We ran PBE0 on zinc-blende SiGe (at 1 GPa) and found that its computed minimum direct band gap is 3.214 eV.